Calculated properties

| Formula | Symmetry | Method | ΔH$_{mix}$ relative to Al$_{2}$PAs (P$\bar{4}$m2) and Ga$_{2}$PAs (P$\bar{4}$m2) [meV atom⁻¹] |
|---|---|---|---|
| Al$_{3}$GaP$_{2}$As$_{2}$ | No. 42 | GFN1-xTB (tight binding) | -30.48 |